DFT (r2SCAN) gives the (110) Al8SbAs7 surface (F-43m) (terminated by Al4As4 over Al4SbAs3, from the bulk band edges) an ionisation energy of 5.35 eV.
DFT (r2SCAN) predicts that the (211) surface of Nb3Ga2 (P4/mbm) (ending in half a plane of Nb over Nb and 2 Ga) has a surface energy per unit area of 2.27 J/m².
hybrid DFT (HSE06) predicts that P_C in diamond (carbon) (remark: shallow levels aren't counted) has a highest stable charge state q_max of 1 e and a minimum stable charge of 0 e.
r2SCAN+rVV10 with HSE06 band edges predicts that V_Se in SrCa2Se3 (P-3m1) (1b site (0, 0, 0.5), under growth conditions most favorable to the defect) (remark: further charges may be stable) has a formation energy ΔE_f with the Fermi level at the center of the bandgap of -0.41 eV.
hybrid DFT (HSE06) gives N_O in Zn3(AsO4)2 (zinc arsenate) (P21/c) (on the 4e position, fractional coordinates 0.18, 0.63, 0.75) an ε(+1/0) − E_v of 0.75 eV, an E_c − ε(+1/0) of 3.63 eV, an ε(0/−1) − E_v of 2.47 eV and an E_c − ε(0/−1) of 1.91 eV.
DFT (r2SCAN) predicts that Ba as a dilute alloying solute in HfRh (Pm-3m) (remark: it replaces Hf) has a solution energy E_sol at solute saturation of 2.08 eV and a ΔV of 16.5 Å³ per solute atom.
DFT (r2SCAN) predicts that the (100) Sc2Nb3Ge4 surface (Pnma) (terminated by 3 Ge over 3 Nb) has a workfunction of 3.86 eV.
DFT (r2SCAN) predicts that the (110) FeCr2Se4 surface (C2/m) (terminated by Se over Cr) has an out-of-plane displacement of outer selenium atoms (positive away from the slab centre) of 0.00 Å.
hybrid DFT (HSE06) gives F_O in AlV3O9 (C2/c) (frac. coords [0.17, 0.04, 0.85], Wyckoff symbol 8f) (remark: further charges may be stable) an ε(+1/0) − E_v of 2.54 eV and an E_c − ε(+1/0) of 1.35 eV.
DFT (r2SCAN) predicts that the (101) MnCu3 surface (I4/mmm) (terminated by a half layer of Cu over Mn) has a workfunction of 4.13 eV.
DFT (r2SCAN) predicts that the Hf_Al-V_N associate in wurtzite aluminum nitride (P63mc) (remark: Hf_Al–v_N(+4) may not be converged; at or just beyond a band edge in HSE06) has an ε(+4/+3) − E_v of -0.71 eV.
r2SCAN+rVV10 with HSE06 band edges gives Si_Sb in K2AgSbS4 (Pnn2) (remark: further charges may be stable) a PL FWHM (300 K, electron capture, initial charge 0) of 0.40 eV.
r2SCAN+rVV10 gives PdPt3Se8 (R-3m) a monolayer IP of 5.90 eV, an electron affinity of an isolated layer of 4.87 eV, a monolayer thickness between outermost atomic centers of 2.66 Å, a relaxation strain of the exfoliated layer of -0.2 %, a bulk layer spacing d of 5.74 Å and a shortest distance between atoms in adjacent layers of 3.75 Å.
r2SCAN with HSE06 band edges gives K on Ba's site in Ba2MgSi2O7 (C2/c) (remark: further charges may be stable) a zero-phonon line energy E_ZPL for capture of an electron by the defect with charge 0 of 4.76 eV, a reorganization energy for electron capture by the q = 0 defect of 1.29 eV, a mean phonon energy ħω for electron capture at q = 0 of 73 meV, a lower bound on the Huang–Rhys factor S for electron capture in charge state 0 of 17.8, a classical NMP barrier (e⁻ capture, initial charge state 0) of 2.33 eV and an emission peak energy for radiative electron capture in charge state 0 of 3.47 eV.
DFT (r2SCAN) predicts that a neutral O vacancy in Ag3NSeO3 (R3c) (O-rich) has an E_form of 1.02 eV.
r2SCAN+rVV10 with HSE06 band edges gives H_i in AgIn5Se8 (P-42m) (growth conditions giving the lowest defect formation energy) a formation energy ΔE_f with the Fermi level at the center of the bandgap of 0.84 eV.
r2SCAN with HSE06 band edges predicts that Bi_Ca in Aurivillius-phase calcium bismuth tantalate (Cmc21) (remark: further charges may be stable) has a N_unpaired (q = +1) of 0.00 and a N_unpaired (q = 0) of 1.
DFT (r2SCAN) gives the (100) surface of Mn3Au11 (C2/m) (ending in 2 Au over 2 Au and MnAu) a surface energy per unit area of 1.21 J/m².
r2SCAN+rVV10 gives the (01-12) Sr8AuN4 surface (R-3m) (terminated by 2 Sr over AuN2 and, on the other side, terminated by 2 Sr over 2 N) a mean E_surf of 0.55 J/m² and a directionally averaged mean tensile surface stress f of 0.8 N/m.
DFT (r2SCAN) predicts that the (100) surface of HfTa2P (Cmcm) (ending in HfTa2P over HfTa2P) has a surface energy per unit area of 2.73 J/m².
r2SCAN with HSE06 band edges gives V_P in chalcopyrite BeSnP2 a PL FWHM (300 K, electron capture, initial charge +1) of 0.26 eV.
r2SCAN+rVV10 predicts that GeVTe3 (P-1) has an exfoliation energy of 20.0 meV/Å^2, an energy cost per atom of exfoliating a layer of 83 meV/atom and a monolayer IP of 5.25 eV.
r2SCAN with HSE06 band edges predicts that Ba_Hf in Ba2Hf3O8 (C2/m) (Wyckoff position 4h (0, 0.26, 0.5)) has a N_unpaired (q = -1) of 1 and a N_unpaired (q = -2) of 0.00.
hybrid DFT (HSE06) predicts that the In_Hf-Cu_i associate in baddeleyite-type hafnia (remark: the host may rearrange around In_Hf–Cu_i(-3); some electrons of In_Hf–Cu_i(-3) may be the host's own; a lower state of In_Hf–Cu_i(-3) may be missing) has a total magnetisation (charge state -3) of 1 μB.